First-principles data

| Crystal | Space group | Method | Result |
|---|---|---|---|
| Ru<sub>2</sub>MgCa<sub>2</sub> | Immm, no. 71 | r²SCAN | Ca 3d contribution to N(E<sub>F</sub>) in states per eV per Ca atom 0.17; Ru 4d contribution to N(E<sub>F</sub>) in states per eV per Ru atom 0.38 |
| Pt<sub>2</sub>Y<sub>3</sub> | R-3, no. 148 | r²SCAN | Y 4d contribution to N(E<sub>F</sub>) in states per eV per Y atom 1.36; Pt 5d contribution to N(E<sub>F</sub>) in states per eV per Pt atom 0.16 |
| Nb2W3Mo | Imma | r²SCAN | Nb 4d contribution to N(E<sub>F</sub>) in states per eV per Nb atom 0.33; W 5d contribution to N(E<sub>F</sub>) in states per eV per W atom 0.38; Mo 4d contribution to N(E<sub>F</sub>) in states per eV per Mo atom 0.33 |
| Co7Pd | Fm-3m | r²SCAN | Pd 4d contribution to N(E<sub>F</sub>) in states per eV per Pd atom 0.24; Co 3d contribution to N(E<sub>F</sub>) in states per eV per Co atom 0.74 |
| V3RhAu | I4mm | r²SCAN | V 3d contribution to N(E<sub>F</sub>) in states per eV per V atom 0.94; Rh 4d contribution to N(E<sub>F</sub>) in states per eV per Rh atom 0.52; Au 5d contribution to N(E<sub>F</sub>) in states per eV per Au atom 0.14 |
| Ag<sub>2</sub>RuLa<sub>6</sub> | P2<sub>1</sub>/c, no. 14 | r²SCAN | La 5d contribution to N(E<sub>F</sub>) in states per eV per La atom 0.99; La 4f contribution to N(E<sub>F</sub>) in states per eV per La atom 0.10; Ru 4d contribution to N(E<sub>F</sub>) in states per eV per Ru atom 0.32; Ag 4d contribution to N(E<sub>F</sub>) in states per eV per Ag atom 0.050 |
| RuWTi<sub>2</sub> | P4/mmm, no. 123 | r²SCAN | Ti 3d contribution to N(E<sub>F</sub>) in states per eV per Ti atom 0.60; W 5d contribution to N(E<sub>F</sub>) in states per eV per W atom 0.82; Ru 4d contribution to N(E<sub>F</sub>) in states per eV per Ru atom 0.28 |
| Zn<sub>11</sub>CuCa | C2/m, no. 12 | r²SCAN | Ca 3d contribution to N(E<sub>F</sub>) in states per eV per Ca atom 0.83; Cu 3d contribution to N(E<sub>F</sub>) in states per eV per Cu atom 0.098; Zn 3d contribution to N(E<sub>F</sub>) in states per eV per Zn atom 0.008 |
| LuPd<sub>5</sub>As | P4/mmm | r²SCAN | Lu 5d contribution to N(E<sub>F</sub>) in states per eV per Lu atom 0.089; Lu 4f contribution to N(E<sub>F</sub>) in states per eV per Lu atom 0.001; Pd 4d contribution to N(E<sub>F</sub>) in states per eV per Pd atom 0.16; As 4s contribution to N(E<sub>F</sub>) in states per eV per As atom 0.042; As 4p contribution to N(E<sub>F</sub>) in states per eV per As atom 0.42 |
| GaV<sub>2</sub> | Cmcm, no. 63 | r²SCAN | V 3d contribution to N(E<sub>F</sub>) in states per eV per V atom 0.86; Ga 4s contribution to N(E<sub>F</sub>) in states per eV per Ga atom 0.010; Ga 4p contribution to N(E<sub>F</sub>) in states per eV per Ga atom 0.14 |
| Bi<sub>4</sub>Rh<sub>7</sub>S<sub>4</sub> | C2/m, no. 12 | r²SCAN | Rh 4d contribution to N(E<sub>F</sub>) in states per eV per Rh atom 0.67; Bi 6s contribution to N(E<sub>F</sub>) in states per eV per Bi atom 0.10; Bi 6p contribution to N(E<sub>F</sub>) in states per eV per Bi atom 0.33; S 3p contribution to N(E<sub>F</sub>) in states per eV per S atom 0.21 |
| Ga<sub>3</sub>Au<sub>4</sub>La<sub>2</sub>Si | P-4m2, no. 115 | r²SCAN | La 5d contribution to N(E<sub>F</sub>) in states per eV per La atom 0.81; La 4f contribution to N(E<sub>F</sub>) in states per eV per La atom 0.11; Au 5d contribution to N(E<sub>F</sub>) in states per eV per Au atom 0.11; Ga 4s contribution to N(E<sub>F</sub>) in states per eV per Ga atom 0.056; Ga 4p contribution to N(E<sub>F</sub>) in states per eV per Ga atom 0.46; Si 3p contribution to N(E<sub>F</sub>) in states per eV per Si atom 0.27 |
| La2Cu3InGa4 | P-4m2 | r²SCAN | La 5d contribution to N(E<sub>F</sub>) in states per eV per La atom 0.73; La 4f contribution to N(E<sub>F</sub>) in states per eV per La atom 0.078; Cu 3d contribution to N(E<sub>F</sub>) in states per eV per Cu atom 0.12; In 5s contribution to N(E<sub>F</sub>) in states per eV per In atom 0.020; In 5p contribution to N(E<sub>F</sub>) in states per eV per In atom 0.18; Ga 4s contribution to N(E<sub>F</sub>) in states per eV per Ga atom 0.032 |
| Hf<sub>4</sub>C<sub>2</sub>BiS | P-6m2, no. 187 | r²SCAN | Hf 5d contribution to N(E<sub>F</sub>) in states per eV per Hf atom 0.40; C 2p contribution to N(E<sub>F</sub>) in states per eV per C atom 0.047; Bi 6s contribution to N(E<sub>F</sub>) in states per eV per Bi atom 0.021; Bi 6p contribution to N(E<sub>F</sub>) in states per eV per Bi atom 0.41; S 3p contribution to N(E<sub>F</sub>) in states per eV per S atom 0.028 |
| RuRhAlSi | F-43m | r²SCAN | Ru 4d contribution to N(E<sub>F</sub>) in states per eV per Ru atom 0.53; Rh 4d contribution to N(E<sub>F</sub>) in states per eV per Rh atom 0.34; Al 3p contribution to N(E<sub>F</sub>) in states per eV per Al atom 0.063; Si 3p contribution to N(E<sub>F</sub>) in states per eV per Si atom 0.082 |
| Al<sub>3</sub>Ni<sub>12</sub>Si | P4/mmm, no. 123 | r²SCAN | Ni 3d contribution to N(E<sub>F</sub>) in states per eV per Ni atom 0.67; Al 3p contribution to N(E<sub>F</sub>) in states per eV per Al atom 0.14; Si 3p contribution to N(E<sub>F</sub>) in states per eV per Si atom 0.18 |
| La<sub>8</sub>GeAs<sub>3</sub>Se<sub>4</sub> | R-3m, no. 166 | r²SCAN+rVV10 | Se 4p contribution to N(E<sub>F</sub>) in states per eV per Se atom 0.055 |
| Al<sub>5</sub>TaMg<sub>2</sub> | I4/mmm, no. 139 | r²SCAN | Ta 5d contribution to N(E<sub>F</sub>) in states per eV per Ta atom 1.05; Al 3p contribution to N(E<sub>F</sub>) in states per eV per Al atom 0.25 |
| La3Rh4Ge4 | Immm | r²SCAN | La 5d contribution to N(E<sub>F</sub>) in states per eV per La atom 0.49; La 4f contribution to N(E<sub>F</sub>) in states per eV per La atom 0.080; Rh 4d contribution to N(E<sub>F</sub>) in states per eV per Rh atom 0.40; Ge 4s contribution to N(E<sub>F</sub>) in states per eV per Ge atom 0.027; Ge 4p contribution to N(E<sub>F</sub>) in states per eV per Ge atom 0.39 |
| L12-ordered Pt<sub>3</sub>Co | - | r²SCAN | Co 3d contribution to N(E<sub>F</sub>) in states per eV per Co atom 0.48; Pt 5d contribution to N(E<sub>F</sub>) in states per eV per Pt atom 0.80 |
| Sc<sub>4</sub>P<sub>3</sub> | R-3m, no. 166 | r²SCAN | Sc 3d contribution to N(E<sub>F</sub>) in states per eV per Sc atom 0.47; P 3p contribution to N(E<sub>F</sub>) in states per eV per P atom 0.031 |
| PtFe | C2/m, no. 12 | r²SCAN | Fe 3d contribution to N(E<sub>F</sub>) in states per eV per Fe atom 0.78; Pt 5d contribution to N(E<sub>F</sub>) in states per eV per Pt atom 0.29 |
| MnNi3 | R-3m | r²SCAN | Mn 3d contribution to N(E<sub>F</sub>) in states per eV per Mn atom 0.38; Ni 3d contribution to N(E<sub>F</sub>) in states per eV per Ni atom 0.56 |
| WMg<sub>3</sub>N<sub>3</sub> | Cmcm, no. 63 | r²SCAN | W 5d contribution to N(E<sub>F</sub>) in states per eV per W atom 0.13; N 2p contribution to N(E<sub>F</sub>) in states per eV per N atom 0.018 |